DFT results

Compound	Symmetry	System	Method	Remark	Result
K8Na2In2OS7	P1	-	r2SCAN+rVV10	-	volume 27.3 Å³ per atom
Tl2ZnSnS4	I-42m	-	G₀W₀@r2SCAN (with r2SCAN's spin-orbit coupling added)	-	calculated least direct gap by G0W0 with spin-orbit coupling 1.56 eV; calculated excess of the least direct gap over the band gap by G0W0 with spin-orbit coupling 0.00 eV
MgBe2S3	Cmc21	(310) surface plane	r2SCAN+rVV10	-	surface energy 0.72 J/m²
ScNi3	Pmc21	(110) surface	r²SCAN	-	work function 3.65 eV
CuBe2GaTe4	I-4	-	DD-r2SCANH with spin-orbit coupling	-	excess of the least direct gap over the band gap by DD-r2SCANH 0.23 eV
HfAu8	P-31m	(0001) surface	r²SCAN	-	surface energy 0.69 J/m²
La2Pa	I4/mmm	-	r2SCAN+rVV10	-	density 9.16 g/cm³; energy above competing phases 137 meV/atom; cohesive energy 4.97 eV/atom; states at Fermi level 1.02 per eV per atom
Ba4Ge3Bi	Amm2	-	r2SCAN+rVV10	the magnetic order is undecided	largest atomic moment 0.04 μB; magnetisation 0.02 T; size of the spin polarisation at Fermi level 6 %
Cs2Li2CuGaS4	Ibam	-	HSE06	-	calculated band gap 3.57 eV
Cr2GeB2	P-4m2	-	r²SCAN	-	formation energy -0.20 eV per atom
W12O35S	P4mm	-	HSE06	-	calculated band gap 1.65 eV
Co5Al4Si	P4/mmm	(001) surface	r²SCAN	-	work function 4.71 eV